1. In3GaSe3S (P3m1): r2SCAN+D3(BJ) (remark: doubtful: it includes the strain energy of another functional's geometry) formation energy -0.68 eV per atom